Computed values

We ran r2SCAN+rVV10 on a free-standing (001) slab of monoclinic (P21/c) HfO₂ with 6 cation layers (2×1 lateral cell (53 Å²), no adsorbates, 1 substitutional Zr at Hf sites, dopants in the subsurface cation layer) (remark: not checked against measurements) and found that its solution energy (taking up monoclinic ZrO2 and giving off monoclinic HfO2) is -0.019 eV per Zr and its doping-induced shift of the dopant-side vacuum level relative to the far-side vacuum level is -0.02 eV.